First-principles data

optB88-vdW//rev-vdW-DF2 predicts that the reaction Mo((CH3)3CN)2(N(CH3)2)2(g) + 3/2 CH3OH(g) → Mo(s) + 4 HCN(g) + 3/2 CO(g) + 8 CH4(g) (remark: this method missed its lab check, putting depositions too far uphill) has a reaction energy (electronic) of 4.49 eV, a free energy of reaction, ΔGr, at 200 °C and a partial pressure of 1 bar for each gas of -4.15 eV, a free energy of reaction, ΔGr, at 300 °C and a partial pressure of 1 bar for each gas of -5.73 eV and a free energy of reaction, ΔGr, at 400 °C and a partial pressure of 1 bar for each gas of -7.30 eV.
r2SCAN+rVV10//rev-vdW-DF2 predicts that the reaction Ru(EtCp)(dmpd)(g) + 4 CH3CH(CH3)OH(g) → Ru(s) + 4 CH3C(CH3)O(g) + 7 C2H4(g) (dmpd: 2,4-dimethylpentadienyl) (remark: this method missed its lab check, putting depositions too far uphill) has a reaction energy (electronic) of 5.95 eV, a free energy of reaction, ΔGr, at 200 °C and a partial pressure of 1 bar for each gas of 0.11 eV, a free energy of reaction, ΔGr, at 300 °C and a partial pressure of 1 bar for each gas of -0.97 eV and a free energy of reaction, ΔGr, at 400 °C and a partial pressure of 1 bar for each gas of -2.03 eV.
rev-vdW-DF2 predicts that the reaction Rh(EtCp)(CO)2(g) + 5/4 O2(g) → Rh(s) + cyclo[C(CHCH3)CHCHCHCH](g) + 2 CO2(g) + 1/2 H2O(g) (remark: this method missed its lab check, putting depositions too far uphill) has a reaction energy (electronic) of -5.06 eV, a free energy of reaction, ΔGr, at 200 °C and a partial pressure of 1 bar for each gas of -5.81 eV, a free energy of reaction, ΔGr, at 300 °C and a partial pressure of 1 bar for each gas of -5.96 eV and a free energy of reaction, ΔGr, at 400 °C and a partial pressure of 1 bar for each gas of -6.11 eV.